- francium copper oxide (FrCuO) (Cmcm, No. 63), (1 0 0)-oriented surface, 15.2 Å film: LDA conduction band minimum below the vacuum level 2.1 eV